{"compound": "antiparallel bilayer of CdI2-type CaCl2 with its upper layer shifted 5/12 of the cell's long diagonal from AbC CbA stacking", "system": "sites lettered from the bottom, anions in capitals, AbC AcB is at 1/3", "method": "r²SCAN+rVV10", "remark": "not checked against measurements", "stacking energy ΔE_stack relative to the AbC AcB registry [meV per unit cell]": 10.08, "vdW gap d_vdW (atomic plane to atomic plane) [angstrom]": 3.025, "potential step (top vacuum minus bottom vacuum) [mV]": -42.6}
{"compound": "ZrSSe/ZrS₂ van der Waals bilayer midway between AbC AcB and AbC BaC stacking, upper ZrSSe layer with S facing ZrS₂, Se facing vacuum and Zr in between", "system": "sites lettered from the bottom, anions in capitals, strained to a common lattice", "method": "r²SCAN+rVV10", "remark": "not checked against measurements", "stacking energy ΔE_stack relative to the AbC AcB registry [meV per unit cell]": 11.65, "vdW gap d_vdW (atomic plane to atomic plane) [angstrom]": 3.149, "potential step (top vacuum minus bottom vacuum) [mV]": -48.9}
{"compound": "a bilayer of BiTeCl (Te-Bi-Cl from the bottom) with its upper layer shifted 5/12 of the cell's long diagonal from AbC CbA stacking", "system": "sites lettered from the bottom, anions in capitals, AbC AcB is at 1/3", "method": "r²SCAN+rVV10", "remark": "not checked against measurements", "stacking energy ΔE_stack relative to the AbC AcB registry [meV per unit cell]": 10.30, "vdW gap d_vdW (atomic plane to atomic plane) [angstrom]": 3.171, "potential step (top vacuum minus bottom vacuum) [mV]": -1926.6}
{"compound": "180°-rotated stack of CdI₂-type monolayer ZnBr₂ on monolayer SnSe₂ with AbC BaC registry", "system": "sites lettered from the bottom, anions in capitals, strained to a common lattice", "method": "DFT (LDA)", "remark": "not checked against measurements", "stacking energy ΔE_stack relative to the AbC AcB registry [meV per unit cell]": 3.82, "vdW gap d_vdW (atomic plane to atomic plane) [angstrom]": 3.060, "potential step (top vacuum minus bottom vacuum) [mV]": 128.3, "ω_shear (rigid layers) [cm-1]": 14.7, "rigid-layer breathing mode frequency [cm-1]": 27.5}
{"compound": "antiparallel bilayer of CdCl2 on HfSe2 with its upper layer shifted 5/12 of the cell's long diagonal from AbC CbA stacking", "system": "sites lettered from the bottom, anions in capitals, strained to a common lattice, AbC AcB is at 1/3", "method": "r²SCAN+rVV10", "remark": "not checked against measurements", "stacking energy ΔE_stack relative to the AbC AcB registry [meV per unit cell]": 8.79, "vdW gap d_vdW (atomic plane to atomic plane) [angstrom]": 3.166, "potential step (top vacuum minus bottom vacuum) [mV]": 54.3}
{"compound": "an antiparallel bilayer of MgCl2 on PtS2 in AbC CbA stacking", "system": "sites lettered from the bottom, anions in capitals, strained to a common lattice", "method": "optB86b-vdW", "remark": "not checked against measurements", "stacking energy ΔE_stack relative to the AbC AcB registry [meV per unit cell]": 59.00, "vdW gap d_vdW (atomic plane to atomic plane) [angstrom]": 3.639, "potential step (top vacuum minus bottom vacuum) [mV]": 89.2}
{"compound": "a bilayer of SnSSe (S-Sn-Se from the bottom) on SnS2 midway between AbC AcB and AbC BaC stacking", "system": "sites lettered from the bottom, anions in capitals, strained to a common lattice", "method": "r²SCAN+rVV10", "remark": "not checked against measurements", "stacking energy ΔE_stack relative to the AbC AcB registry [meV per unit cell]": 16.02, "vdW gap d_vdW (atomic plane to atomic plane) [angstrom]": 3.183, "potential step (top vacuum minus bottom vacuum) [mV]": 301.0}
{"compound": "bilayer MgI₂ (antiparallel) with an upper-layer displacement of 1/6 × the long cell diagonal from AbC CbA", "system": "sites lettered from the bottom, anions in capitals, AbC AcB is at 1/3", "method": "r²SCAN+rVV10", "remark": "not checked against measurements", "stacking energy ΔE_stack relative to the AbC AcB registry [meV per unit cell]": 40.10, "vdW gap d_vdW (atomic plane to atomic plane) [angstrom]": 3.992, "potential step (top vacuum minus bottom vacuum) [mV]": 0.5}